DFT results

crystal & case & functional & remark & result \\
\hline
dissociation step *CCHC → *CHC + *C on the (111) facet of Ir & - & harmonic transition-state theory on rev-vdW-DF2 & this method missed its lab check on barriers & 200 °C forward rate constant, log10(k/s⁻¹) 1.4; 300 °C forward rate constant, log10(k/s⁻¹) 3.6; 400 °C forward rate constant, log10(k/s⁻¹) 5.1; 300 °C reverse rate constant per site at unit coverages, log10(k/s⁻¹) 3.5 \\
reaction Ru(Me-amd)2(CO)2* + O* → Ru(CH3NC(CH3)NCH2)(Me-amd)(CO)2* + OH* on Ru(10-11) & Me-amd: N,N'-dimethylacetamidinate & harmonic transition-state theory on r2SCAN+rVV10//rev-vdW-DF2 & the same calculation in rev-vdW-DF2 missed its lab check on barriers; a lower path, on which other bonds change too, may exist & base-10 logarithm of the per-site forward rate constant in s⁻¹ at 200 °C and unit coverages -2.3; base-10 logarithm of the per-site forward rate constant in s⁻¹ at 300 °C and unit coverages 0.2; base-10 logarithm of the per-site forward rate constant in s⁻¹ at 400 °C and unit coverages 2.0; 300 °C reverse rate constant per site at unit coverages, log10(k/s⁻¹) -0.2 \\
the reaction Mo(cyclo[CCHCHCHCH])(CO)2(NO)* → Mo(CO)2(NO)* + cyclo[CCHCHCHCH]* on Mo(321) & - & harmonic transition-state theory on r2SCAN+rVV10//rev-vdW-DF2 & the same calculation in rev-vdW-DF2 missed its lab check on barriers; the path may rise further; the barrier may be far too high, as the path may not begin at the reactant's lowest pose; only an estimate, as no saddle converged & 200 °C forward rate constant, log10(k/s⁻¹) -7.4; 300 °C forward rate constant, log10(k/s⁻¹) -3.5; 400 °C forward rate constant, log10(k/s⁻¹) -0.8; 300 °C reverse rate constant per site at unit coverages, log10(k/s⁻¹) -9.0 \\
Langmuir–Hinshelwood step WCl5* + AlH3* → AlH3Cl* + WCl4* on W(110) & - & harmonic transition-state theory on rev-vdW-DF2 & this method missed its lab check on barriers; the barrier may be far too high, as the path may not begin at the reactant's lowest pose; only an estimate, as no saddle converged & base-10 logarithm of the per-site forward rate constant in s⁻¹ at 200 °C and unit coverages -0.3; base-10 logarithm of the per-site forward rate constant in s⁻¹ at 300 °C and unit coverages 1.9; base-10 logarithm of the per-site forward rate constant in s⁻¹ at 400 °C and unit coverages 3.6; 300 °C reverse rate constant per site at unit coverages, log10(k/s⁻¹) -5.1 \\
Br atom transfer from adsorbed SiBr2 to the Si-terminated (112) surface of tetragonal MoSi2, leaving SiBr* & - & harmonic transition-state theory on r2SCAN+rVV10//rev-vdW-DF2 & the same calculation in rev-vdW-DF2 missed its lab check on barriers & 200 °C forward rate constant, log10(k/s⁻¹) 10.1; 300 °C forward rate constant, log10(k/s⁻¹) 10.5; 400 °C forward rate constant, log10(k/s⁻¹) 10.7; log10 of the reactive uptake coefficient per gas-surface collision at T = 300 °C 0.0 \\
CH3OH(ads) → CH3O(ads) + H(ads) on Si-terminated Mo5Si3(110) & - & harmonic transition-state theory on optB88-vdW//rev-vdW-DF2 & the same calculation in rev-vdW-DF2 missed its lab check on barriers & 200 °C forward rate constant, log10(k/s⁻¹) 9.9; 300 °C forward rate constant, log10(k/s⁻¹) 10.3; 400 °C forward rate constant, log10(k/s⁻¹) 10.7; 300 °C reverse rate constant per site at unit coverages, log10(k/s⁻¹) -0.8; log10 of the reactive uptake coefficient per gas-surface collision at T = 300 °C -1.1 \\
Al(CH2CHCH2)Cl(ads) → AlCl(ads) + CH2CHCH2(ads) on mixed-terminated (Al/Ni) NiAl(110) & - & harmonic transition-state theory on r2SCAN+rVV10//rev-vdW-DF2 & the same calculation in rev-vdW-DF2 missed its lab check on barriers; the saddle has no imaginary mode on a rigid slab & 200 °C forward rate constant, log10(k/s⁻¹) 9.9; 300 °C forward rate constant, log10(k/s⁻¹) 10.2; 400 °C forward rate constant, log10(k/s⁻¹) 10.4; 300 °C reverse rate constant per site at unit coverages, log10(k/s⁻¹) 11.5 \\
decomposition of adsorbed RhCl(CO)2 to adsorbed RhCl(CO) and adsorbed CO on Rh(111) with 6.0 preadsorbed O atoms per nm² & surface cell area 1.01 nm² & harmonic transition-state theory on rev-vdW-DF2 & this method missed its lab check on clean surfaces' barriers; the barrier may be too high, as the path starts above the reactants' lowest state; may be too fast, as any rise to the separated fragments isn't counted & 200 °C forward rate constant, log10(k/s⁻¹) 9.8; 300 °C forward rate constant, log10(k/s⁻¹) 10.3; 400 °C forward rate constant, log10(k/s⁻¹) 10.6; base-10 logarithm of the reaction probability per incident gas molecule at 300 °C, if not blocked by the layer 0.0 \\